Simulation summary

We ran PBEsol on CoPtCu2 (space group No. 47) and found that its heat of formation is 0.1 eV per atom.

When ordered Ge2.5Sn0.5N4 (space group No. 82) is calculated with optB88-vdW (remark: doubtful: it includes the strain energy of another functional's geometry), the heat of formation is 0.1 eV per atom.

When ordered NaTa0.5Nb0.5O3 (space group No. 148) is calculated with MACE-MPA-0+D3(BJ) (machine-learned potential), the heat of formation is -2.7 eV per atom.

We ran LDA on MgHg4O5 (space group R3m) and found that its heat of formation is -1.0 eV per atom.

We ran LDA on CoPd3Ni2Si3 (space group No. 156) (remark: doubtful: it includes the strain energy of another functional's geometry) and found that its heat of formation is -0.3 eV per atom.

We ran PBE on ordered NaPTe1.5S1.5 (space group No. 8) and found that its heat of formation is -0.3 eV per atom.

When TiPt4Al (space group F-43m) is calculated with r2SCAN, the heat of formation is -0.4 eV per atom.

We ran LDA on Ga3AsSb2 (space group No. 119) and found that its heat of formation is -0.2 eV per atom.

When YIn2GaN4 (space group Pmm2) is calculated with LDA (remark: doubtful: it includes the strain energy of another functional's geometry), the heat of formation is -0.5 eV per atom.

When NbCrN2 (space group P3m1) is calculated with LDA (remark: doubtful: it includes the strain energy of another functional's geometry), the heat of formation is -0.8 eV per atom.

When Ta2WPtSe8 (space group No. 156) is calculated with PBE+D3(BJ), the heat of formation is -0.5 eV per atom.

When Co2Cu (space group No. 140) is calculated with PBEsol, the heat of formation is 0.4 eV per atom.